{"compound": "MgTl2SnTe4", "space_group": "I-42m", "system": "antimony substituting for tin, 1 of 4 replaced", "method": "HSE", "total magnetic moment per cell [μB]": 1, "maximum atom-resolved spin moment [μB]": 0.143}
{"compound": "ordered HfSn0.5Ge0.5O4", "space_group": "Cmm2", "system": "nitrogen substituting for oxygen (site 4 of 4), 1 of 32 replaced", "method": "r²SCAN", "total magnetic moment per cell [μB]": 1, "maximum atom-resolved spin moment [μB]": 0.731}
{"compound": "Mg3Ga2Si3N8", "space_group": "P-4", "system": "neutral Ga vacancy (site 1 of 2), 32-atom cell", "method": "r²SCAN", "total magnetic moment per cell [μB]": 3, "maximum atom-resolved spin moment [μB]": 0.495}
{"compound": "double perovskite La2FeCoO6", "space_group": "R-3", "system": "germanium substituting for cobalt, 1 of 4 replaced", "method": "PBEsol+SOC", "total magnetic moment per cell [μB]": 18.96, "maximum atom-resolved spin moment [μB]": 3.629, "magnitude of the largest atomic orbital magnetic moment [μB]": 0.039}